{"compound": "Mo4NbZr3N8", "space_group": "Pm, No. 6", "method": "DFT-r2SCAN", "density [g/cm³]": 8.25, "energy above competing phases [meV/atom]": 48, "cohesive energy [eV/atom]": 6.42, "states at Fermi level [per eV per atom]": 0.24}
{"compound": "TiO2-II", "space_group": "Pbcn, No. 60", "system": "no spin", "method": "DFT-r2SCAN", "theoretical least direct gap [eV]": 3.08, "measured": "TiO2 (anatase, I41/amd): smallest direct gap = 3.5 eV"}
{"compound": "SnMnMg2O6", "space_group": "R3, No. 146", "method": "r2SCAN+U+rVV10", "remark": "the magnetic order is undecided", "magnetic moment [μB/atom]": 0.0}
{"compound": "Al2AgCr", "space_group": "Fm-3m, No. 225", "method": "DFT-r2SCAN", "volume [Å³/atom]": 16}